Computed values

Q: What does dielectric-dependent range-separated hybrid r2SCAN give for free-standing WSi$_2$N$_4$ monolayer with Re at the W site (remark: depends on the cell's size; such values missed their lab check)?
A: The trap level E$_t$ − E$_v$ (+/0) is 2.27 eV, the trap depth E$_c$ − E$_t$ (+/0) is 0.99 eV, the (+1/0) charge transition level relative to the vacuum level is -3.52 eV, the trap level E$_t$ − E$_v$ (0/−) is 3.09 eV, the trap depth E$_c$ − E$_t$ (0/−) is 0.17 eV and the (0/-1) charge transition level relative to the vacuum level is -2.71 eV.

Task: estimate the r2SCAN+rVV10 result for a Cl atom (bonded to Cr; one of 2 alike) of gaseous dichlorodioxochromium (CrO2Cl2) (isolated molecular species).
Answer: bonded Cl–Cr distance 2.11 Å

Task: estimate the DFT (PBEsol) result for polar orthorhombic (Pca21) Hf$_{0.5}$Zr$_{0.5}$O$_2$ with Ti on 6.25% of the cation sites (single-domain (111) epitaxial film at -3% in-plane biaxial strain, single Hf$_{15}$Zr$_{15}$Ti$_2$O$_{64}$ SQS, 1 ∥ long axis, 3 ∥ polarization defined relative to the fluorite phase) (remark: not checked against measurements).
Answer: d33,f (clamped film, out-of-plane) -3.36 pm/V

Q: What does scalar-relativistic CCSD(T) give for an isolated system of one neutral indium atom and one neutral hafnium atom (spin treatment: unrestricted, state: lowest found) (remark: unlike r2SCAN's)?
A: The N↑ − N↓ at 1.6 Å separation is 1 and the N↑ − N↓ at 2.4 Å separation is 1.

Task: estimate the LAK ΔSCF on r2SCAN geometries result for an O atom (bonded to 1 Ti at 1.81 Å and 1 Hf at 1.97 Å with an angle of 122°; 2.5 Å from the defect's centre; 1.9 Å into the monoclinic HfO2(010) from the electrode's outer plane) at interstitial F (2.6 Å into the monoclinic HfO2(010) from the electrode's outer plane) in a stack of monoclinic HfO2(010) between TiN(001) electrodes with 3.7 more O per nm² (remark: atoms' shifts narrowly missed their lab check; one small model of the interface; includes a wider rearrangement of the stack; the oxide's binding energies are probably too high).
Answer: E$_B$(O 1s) relative to E$_F$, calibrated to one measured peak 529.85 eV

Q: What does r2SCAN meta-GGA give for Cl-doped Σ7 (21$\bar{3}$0)[0001] symmetric tilt grain boundary of hcp Ru (one solute per 0.61 nm² of boundary area) (remark: not checked against measurements; the host has moments that may be an artifact)?
A: The free surface segregation energy E$_{seg}$ (bulk Ru substitutional reference, as-cleaved solute site, exothermic negative) is -6.60 eV.

Q: What does RPBE + dilute-defect thermodynamics give for a Ti interstitial (Ti$_{i}$) in tetragonal titanium trialuminide (space group I4/mmm) (D0_22 structure) (remark: not checked against measurements; a host atom left its site as it relaxed; may not be converged with the cell's size)?
A: The effective defect formation energy in the stoichiometric compound at low temperature is 3.87 eV.

Q: What does B2GP-PLYP-D3(BJ)//ωB97X-D3(BJ) give for gaseous mmp (name: 1-methoxy-2-methyl-2-propoxyl radical)?
A: The adiabatic electron affinity (EA_a) is 1.99 eV.